polar orthorhombic (Pca21) ZrO2 with Te on 3.12% of the cation sites, stress-free, one quasi-random Zr31TeO64 cell
functional: r²SCAN+rVV10
cell volume normalised by the number of cation sites: 34.05 Å3
mean polar off-site displacement of the anion sublattice from fluorite: 0.284 Å

pristine (100) surface of TiN, reaction MoCl5 → MoCl4* + Cl* at a full inhibitor layer of butanethiol (bound by BuSH → C4H9S* + ½ H2; 5.6 per nm²), less one molecule per cell,, at a gas pressure of 10 Pa, in a 1.78 nm² simulation cell
functional: transition-state theory on rev-vdW-DF2//r²SCAN+rVV10
remark: not checked against measurements; from a constrained structure, not a true saddle; other bonds change too; the adsorbed precursor is ionized, so this holds only at about one per cell; the inhibitors move aside, over an unknown barrier; the reference layer relaxed to a lower form; the top may be a constrained point on the way into the layer; with estimated vibrations
log10(k/s⁻¹) from the adsorbed state at 400 °C: 1.0

interstitial C at the coincidence interface of RuAl(110) with Ta-terminated WC-type TaN(0001), one solute atom per 1.51 nm², matched at 6:10 surface cells, rotated by 24.7°, TaN strained by 1.6% and -0.5%
functional: GGA-PBEsol
remark: the same calculation in r2SCAN missed its lab check; an idealized interface, with no sites tried inside the TaN; a lower, rearranged form isn't counted; the conductor would break within itself first
Rice-Wang ΔW_sep per solute, solute retained on the cleaved RuAl surface (< 0 embrittling): 0.29 eV

otherwise H-covered Si(110), reaction GeH3* → GeH* + H2(g) (elimination from an adsorbed fragment; the group's H leaves with one of its own H atoms) at two bonded surface atoms (Si-GeH3 and Si-H), 1.25 nm² cell
functional: r²SCAN+rVV10
remark: not checked against measurements; the surface rearranged as it relaxed
energy change of reaction, final state = separated products: 1.39 eV
reaction energy to the adsorbed products, before desorption: 1.30 eV
desorption energy E_des (gaseous product): 0.09 eV

reaction CrO2I2(g) + e⁻ → CrOI2⁻(g) + O(g)
functional: PBE0-D3(BJ)//ωB97X-D3(BJ)
remark: not checked against measurements; the double hybrid and the other functionals disagree
thermochemical onset at 0 K: 0.57 eV

a shorted capacitor of tetragonal (P4mm) BaTiO3 (001) between SrO-ended SrRuO3(001) electrodes, 17 cation planes thick, ending in TiO2, at -3% biaxial strain, cubic perovskite SrRuO3 strained to fit the film, abrupt single-domain model
functional: TASK on r²SCAN+rVV10 geometries
remark: the same calculation in r2SCAN+rVV10 missed its lab check; sensitive to spin; carriers spilled into the film in r2SCAN+rVV10, so barriers and fields reflect a pinned band edge, not the interface; includes any change in the interface's bonding
n-type Schottky barrier for P away from the electrode relative to P toward it: 1.61 eV

OH-terminated amorphous Al2O3 (7.2 OH nm⁻²), reaction O-H* + MoO2Br2 → O-MoO2Br* + HBr at a full inhibitor layer of acetylacetone (enol) (bound by Hacac + OH* → C5H7O2* + H2O; 3.6 per nm²), less one molecule per cell,, at a gas pressure of 10 Pa, in a 1.11 nm² simulation cell
functional: transition-state theory on r²SCAN+rVV10
remark: not checked against measurements; an unconfirmed saddle; one patch of a glass that a learned potential made; the slab has a lower form; with estimated vibrations
activation energy for reaction out of the adsorbed state from the Arrhenius equation at 400 °C: 0.45 eV
base-10 logarithm of the Arrhenius A factor for reaction from the adsorbed precursor state in s⁻¹ at 400 °C: 13.2
log10(k/s⁻¹) from the adsorbed state at 400 °C: 9.9
log10 kr (reverse reaction, kr in s⁻¹) at 400 °C: 11.8
log10 of the reactive sticking coefficient at 400 °C: -0.3

Re on W's site in free-standing monolayer WSe2 (2H) under 2% biaxial tension
functional: rev-vdW-DF2
remark: such values missed their lab check
charge-state transition level (1+/0) referenced to the VBM: 0.85 eV
donor ionization energy (1+/0): 0.52 eV
ε(+1/0) − E_vac: -4.56 eV
acceptor ionization energy (0/1-): 1.61 eV
charge-state transition level (0/1-) under the CBM: -0.25 eV
ε(0/-1) − E_vac: -3.79 eV